Simulation summary

Crystal, Space group, Theory, Magnetic moment [μ_B/atom]
Mg2CrV3O8, "R-3, rhombohedral", r2SCAN+U, 0.21
Sc2Cr4Si3C3, "C2/c, monoclinic", r2SCAN meta-GGA, 0.00
K2AmCl8, "C2/m, monoclinic", r2SCAN+rVV10, 0.45
RePO5, C2/c, r2SCAN meta-GGA, 0.00